Simulation summary

Zr8O2N3 (C2/m, No. 12)
functional: r2SCAN meta-GGA
net magnetization: 0.00 μB per atom